We ran r²SCAN+rVV10 on La₃Ge₃Cl₂ (C2/m, No. 12) and found that its current spin polarization P (majority minus minority) is 0.0 %, its rms electron velocity at the Fermi level is 3.47 10⁵ m/s, its ħω_p (minimum over directions) is 0.64 eV, its electron mean free path–resistivity product λρ_0 is 51.8 10⁻¹⁶ Ω m², its resistivity–mean free path product along the most favorable axis is 23.4 10⁻¹⁶ Ω m² and its resistivity scaling figure of merit ρ0 × λ (worst axis) is 330.5 10⁻¹⁶ Ω m².

We ran r2SCAN on Y₃Zn₁₁ (Immm, No. 71) and found that its current spin polarization P (majority minus minority) is 0.0 %, its ħω_p (minimum over directions) is 3.48 eV, its highest Drude plasma frequency along any direction is 5.12 eV, its electron mean free path–resistivity product λρ_0 is 16.3 10⁻¹⁶ Ω m², its resistivity–mean free path product along the most favorable axis is 11.7 10⁻¹⁶ Ω m² and its resistivity scaling figure of merit ρ0 × λ (worst axis) is 22.0 10⁻¹⁶ Ω m².

When Ta₃AsSe₃ (P6₃/m, No. 176) is calculated with PBEsol, the current spin polarization P (majority minus minority) is 0.0 % and the largest plasma frequency divided by the smallest is 1.72.

When Mg₇Ge₄ (P4̄3m, No. 215) is calculated with r2SCAN, the current spin polarization P (majority minus minority) is 0.0 %, the ħω_p (minimum over directions) is 3.46 eV, the highest Drude plasma frequency along any direction is 3.46 eV, the electron mean free path–resistivity product λρ_0 is 19.5 10⁻¹⁶ Ω m², the resistivity–mean free path product along the most favorable axis is 19.5 10⁻¹⁶ Ω m² and the resistivity scaling figure of merit ρ0 × λ (worst axis) is 19.5 10⁻¹⁶ Ω m².

When V2GaAl5 (P-4m2) is calculated with r2SCAN, the current spin polarization P (majority minus minority) is 0.0 %, the ħω_p (minimum over directions) is 0.94 eV, the highest Drude plasma frequency along any direction is 1.36 eV, the electron mean free path–resistivity product λρ_0 is 90.2 10⁻¹⁶ Ω m², the resistivity–mean free path product along the most favorable axis is 55.5 10⁻¹⁶ Ω m² and the resistivity scaling figure of merit ρ0 × λ (worst axis) is 131.2 10⁻¹⁶ Ω m².

We ran r²SCAN+rVV10 on Ba₃Ge₃H₂ (C2/m, No. 12) and found that its current spin polarization P (majority minus minority) is 0.0 %, its rms electron velocity at the Fermi level is 4.69 10⁵ m/s, its ħω_p (minimum over directions) is 0.17 eV, its electron mean free path–resistivity product λρ_0 is 93.0 10⁻¹⁶ Ω m², its resistivity–mean free path product along the most favorable axis is 31.5 10⁻¹⁶ Ω m² and its maximum plasma frequency is 2.71 eV.

We ran r2SCAN on C15 Laves phase TaV₂ and found that its current spin polarization P (majority minus minority) is 0.0 %, its ħω_p (minimum over directions) is 3.29 eV, its highest Drude plasma frequency along any direction is 3.29 eV, its electron mean free path–resistivity product λρ_0 is 9.5 10⁻¹⁶ Ω m², its resistivity–mean free path product along the most favorable axis is 9.5 10⁻¹⁶ Ω m² and its resistivity scaling figure of merit ρ0 × λ (worst axis) is 9.5 10⁻¹⁶ Ω m².

When PdBe₁₂ (I4/mmm, No. 139) is calculated with r2SCAN, the current spin polarization P (majority minus minority) is 0.0 %, the ħω_p (minimum over directions) is 3.60 eV, the highest Drude plasma frequency along any direction is 4.65 eV, the electron mean free path–resistivity product λρ_0 is 20.8 10⁻¹⁶ Ω m², the resistivity–mean free path product along the most favorable axis is 15.6 10⁻¹⁶ Ω m² and the resistivity scaling figure of merit ρ0 × λ (worst axis) is 25.0 10⁻¹⁶ Ω m².

We ran r2SCAN on Ni2CuBe (Fm-3m) and found that its current spin polarization P (majority minus minority) is 0.0 %, its ħω_p (minimum over directions) is 5.26 eV, its highest Drude plasma frequency along any direction is 5.26 eV, its average ρλ product is 12.1 10⁻¹⁶ Ω m², its resistivity–mean free path product along the most favorable axis is 12.1 10⁻¹⁶ Ω m² and its resistivity scaling figure of merit ρ0 × λ (worst axis) is 12.1 10⁻¹⁶ Ω m².

We ran r2SCAN on Ta₆Cu₄Ga₃ (P2₁2₁2₁, No. 19) and found that its current spin polarization P (majority minus minority) is 0.0 %, its ħω_p (minimum over directions) is 1.16 eV, its highest Drude plasma frequency along any direction is 1.50 eV, its electron mean free path–resistivity product λρ_0 is 43.3 10⁻¹⁶ Ω m², its resistivity–mean free path product along the most favorable axis is 34.6 10⁻¹⁶ Ω m² and its resistivity scaling figure of merit ρ0 × λ (worst axis) is 52.1 10⁻¹⁶ Ω m².

When Lu₂Ir₂Al (Immm, No. 71) is calculated with r²SCAN+rVV10, the current spin polarization P (majority minus minority) is 0.0 %, the rms electron velocity at the Fermi level is 5.58 10⁵ m/s, the ħω_p (minimum over directions) is 2.84 eV, the electron mean free path–resistivity product λρ_0 is 18.9 10⁻¹⁶ Ω m², the resistivity–mean free path product along the most favorable axis is 11.0 10⁻¹⁶ Ω m² and the resistivity scaling figure of merit ρ0 × λ (worst axis) is 30.2 10⁻¹⁶ Ω m².

We ran r²SCAN+rVV10 on MoP2 (C2/m) and found that its current spin polarization P (majority minus minority) is 0.0 %, its rms electron velocity at the Fermi level is 4.27 10⁵ m/s, its ħω_p (minimum over directions) is 1.83 eV, its electron mean free path–resistivity product λρ_0 is 32.2 10⁻¹⁶ Ω m², its resistivity–mean free path product along the most favorable axis is 17.8 10⁻¹⁶ Ω m² and its resistivity scaling figure of merit ρ0 × λ (worst axis) is 56.0 10⁻¹⁶ Ω m².

When CaY₃ScSi₃ (P3̄1m, No. 162) is calculated with r2SCAN, the current spin polarization P (majority minus minority) is 0.0 %, the ħω_p (minimum over directions) is 0.97 eV, the highest Drude plasma frequency along any direction is 1.13 eV, the electron mean free path–resistivity product λρ_0 is 75.0 10⁻¹⁶ Ω m², the resistivity–mean free path product along the most favorable axis is 70.2 10⁻¹⁶ Ω m² and the resistivity scaling figure of merit ρ0 × λ (worst axis) is 87.0 10⁻¹⁶ Ω m².

We ran r²SCAN+rVV10 on Y3Ge3H2 (Cmcm) and found that its current spin polarization P (majority minus minority) is 0.0 %, its rms electron velocity at the Fermi level is 3.67 10⁵ m/s, its ħω_p (minimum over directions) is 1.38 eV, its electron mean free path–resistivity product λρ_0 is 31.3 10⁻¹⁶ Ω m², its resistivity–mean free path product along the most favorable axis is 15.4 10⁻¹⁶ Ω m² and its resistivity scaling figure of merit ρ0 × λ (worst axis) is 104.2 10⁻¹⁶ Ω m².

We ran r2SCAN on La₃Cu₄P₄O₂ (I4/mmm, No. 139) and found that its current spin polarization P (majority minus minority) is 0.0 %, its ħω_p (minimum over directions) is 0.97 eV, its highest Drude plasma frequency along any direction is 3.22 eV, its electron mean free path–resistivity product λρ_0 is 33.5 10⁻¹⁶ Ω m², its resistivity–mean free path product along the most favorable axis is 24.4 10⁻¹⁶ Ω m² and its resistivity scaling figure of merit ρ0 × λ (worst axis) is 132.9 10⁻¹⁶ Ω m².

When BiO2 (Fm-3m) is calculated with r2SCAN, the current spin polarization P (majority minus minority) is 0.0 %, the ħω_p (minimum over directions) is 3.49 eV, the highest Drude plasma frequency along any direction is 3.49 eV, the electron mean free path–resistivity product λρ_0 is 12.8 10⁻¹⁶ Ω m², the resistivity–mean free path product along the most favorable axis is 12.8 10⁻¹⁶ Ω m² and the resistivity scaling figure of merit ρ0 × λ (worst axis) is 12.8 10⁻¹⁶ Ω m².